Calculated properties

olivine lithium iron arsenate | PBE+U | lattice constant a 10.75 Å | lattice constant b 6.156 Å | lattice constant c 4.948 Å